First-principles data

r2SCAN on HSE06 geometries gives Se on N's site in wurtzite AlN (P63mc) (charge 0, spin 1/2, about Cs symmetry, nucleus: N with 4 Al at 1.85 to 1.90 Å, 3.25 Å from the atom with the most spin) a C_Q(¹⁴N) of -0.22 MHz and a spin density integrated over the atom's Voronoi cell of 0.060 electrons.